Task: estimate the r2SCAN result for an In_{Te} center in vacancy-ordered double perovskite Cs2TeCl6 (1 out of 4).
Answer: substitutional energy -1.5 eV

Task: estimate the PBE result for a nanosheet of 2H-WTe2 (layer number N = 1).
Answer: valence band maximum below the vacuum level 4.7 eV

Q: What does r2SCAN+rVV10 give for a nanosheet of WMoSeTe3 (P21/m) (layer number N = 1) (remark: doubtful)?
A: The valence band maximum below the vacuum level is 4.9 eV.

Task: estimate the HSE06@PBE result for a Te_{Se}^{0} center in Cd2SeTe (P-4m2) (32-atom simulation cell).
Answer: theoretical width of the largest electronic gap close to E_F 1.224 eV and theoretical E_LUMO − E_HOMO 1.224 eV